1. Co2AsP (P21/m): DFT (r2SCAN) (remark: metallic, and in good metals electrons carry most of the heat) Pugh's ratio B/G 1.80, longitudinal sound velocity v_L 6.38 km s⁻¹, shear sound velocity 3.60 km s⁻¹, average sound velocity 4.01 km s⁻¹, T_Debye 517 K, glass limit of κ_lat 1.4 W m⁻¹ K⁻¹
2. La2Pd8As (lanthanum palladium arsenide) (Amm2): DFT (r2SCAN) R(450 nm) 54 %, R(550 nm) 58 %, R(633 nm) 59 %, R(650 nm) 59 %